Computed values

crystal & space group & case & theory & Li–O nearest-neighbour bond length for charge +1 [Å] \\
\hline
Aurivillius-phase strontium bismuth tantalate & Cmc2₁ & lithium interstitial (Liᵢ) & DD-RSH-CAM & 1.76 \\